Formula & Symmetry & Method & net magnetic moment μ [μB per atom] \\
\hline
Ta$_2$MnFe & P4/mmm & LAK & 0.22 \\
Sr3CuFe2O6 & P4/mmm & PBEsol & 0.50 \\